Calculated properties

crystal & system & functional & remark & result \\
\hline
non-crystalline In–Ga–Zn oxide with [In]:[Ga]:[Zn] = 2:1:1 & Zn atom (neighbours O at 1.89, 1.94, 1.97 and 2.32 Å; nearest metal Zn at 3.21 Å; 1.89 Å from the defect) at an O vacancy (charge +2; the missing O was bonded to 1 In, 1 Ga and 2 Zn; nearest metals Zn at 1.9 Å, In at 2.4 Å, Zn at 2.8 Å, Ga at 2.8 Å and Ga at 3.6 Å) & r²SCAN & such values missed their lab check; a learned potential made the glass; includes a lasting rearrangement of the glass & quadrupole coupling C_Q of ⁶⁷Zn 32.8 MHz; field-gradient asymmetry η 0.34 \\
clean Cu(111) vs. methylated amorphous SiO2 as a proxy for SiOCH, with Si-CH3 and OH densities of 2.8 and 1.4 nm⁻² & initial uptake of RuO4 after the inhibitor diethyl sulfide (100 Pa; a layer with a one-molecule gap in each cell wherever it stays), p_precursor = 10 Pa & transition-state theory on r2SCAN+rVV10 (no better than guessing on published processes) & this method missed its lab check on sticking probabilities; first steps on ideal surfaces, not a film's selectivity; one patch of a glass that a learned potential made; the slab may have a lower form; this approach missed its lab check on selectivity; uptake on Cu(111) is rough; uptake on SiOCH may be too low & log10 of the uptake rate on Cu(111) over that on SiOCH (150 °C) 13.2; log10 of the uptake rate on Cu(111) over that on SiOCH (250 °C) 11.5; log10 of the uptake rate on Cu(111) over that on SiOCH (350 °C) 10.2 \\
β-Si3N4(0001) covered with NH2 (6.0 nm⁻²) and NH (6.0 nm⁻²) & band of the antisymmetric Si-N stretch of N bonded to Hf and two Si (one mode per cell) at the reacting site after the step N-HfCl3* + NH3 → N-HfCl2(NH2)* + HCl (earlier: HfCl4 binds at N-H and loses Cl as HCl), lateral cell size 1.5 nm² & r2SCAN+rVV10 & not checked against measurements; the product may have lower forms & infrared intensity (per cell, field normal to the surface) 47 km/mol \\
interstitial H in amorphous In-Ga-Zn oxide (In:Ga:Zn = 5:1:6) & mean over sites & HISS & a learned potential made the glass; not checked against measurements; leaves out levels buried in the valence band, so may be too shallow; some of its traps are shallow in r2SCAN, and may ionise in a larger cell & filled Kohn-Sham defect level relative to the conduction band minimum (charge -1, as a hydroxyl beside two trapped electrons) -1.17 eV \\